DFT results

r²SCAN+rVV10 predicts that the etch step (*Si)GeCl3 + *Si-Cl → *Si-*Si + GeCl4(g), where the two that stay were already bonded before the step (GeCl4 leaving, with a neighbour's Cl; once the site has reacted with 2 HCl) on (100) surface of Si0.5Ge0.5 in the 2×1 reconstruction with one Cl at each end of every dimer (reacting Ge initially has nearest neighbors Cl at 2.15, 2.15 and 2.15 Å and Si at 2.43 Å and loses its bond to the one at 2.43 Å, 1.22 nm² cell) (remark: includes the strain of a crowded layer; may include the relief of strain in an etched pit; one random arrangement of the alloy) has a change in the cell's outward dipole (after the step, with any gaseous product gone, from the surface before the step) of 0.04 e Å.
r²SCAN+rVV10 gives the reaction Cl* + H* → HCl(g) (recombinative desorption) at two top atoms that face each other across a trough (Al-Cl and As-H) on (110) face of AlAs, otherwise bare (periodic cell with a 1.36 nm² cross section) a change in the cell's outward dipole (after the step, with any gaseous product gone, from the surface before the step) of 0.17 e Å.
r²SCAN+rVV10 gives the etch step (*Ge)2(*GeH)GeCl + HCl(g) → (*Ge)2GeCl2 + *GeH2 (HCl breaking the Ge-Ge dimer bond) on dimerized Ge(100)-(2×1) with one terminal Ge-H bond per dimer atom (periodic slab with a lateral area of 1.28 nm²) a change in the cell's outward dipole (at the transition state, from the surface before the step) of -0.36 e Å, a Hirshfeld charge of the reacting Cl atom (at the transition state) of -0.27 e, a Hirshfeld charge of the reacting H atom (at the transition state) of -0.04 e and a change in the cell's outward dipole (with the products adsorbed, from the surface before the step) of -0.09 e Å.
r²SCAN+rVV10 predicts that the reaction Ge-O-H* + Zr(NMe2)4 → Ge-O-Zr(NMe2)3* + HNMe2 (next cycle's ligand exchange; following O-H* + GeCl4 → O-GeCl3* + HCl and then O-GeCl3* + H2O → O-GeCl2(OH)* + HCl and then O-GeCl2(OH)* + H2O → O-GeCl(OH)2* + HCl and then O-GeCl(OH)2* + H2O → O-Ge(OH)3* + HCl; the grafted Ge is bonded to one O of the surface) on α-cristobalite SiO2(101) with 4.9 single silanols per nm² (1.63 nm² cell) has a change in the cell's outward dipole (after the step, with any gaseous product gone, from the surface before the step) of 0.17 e Å.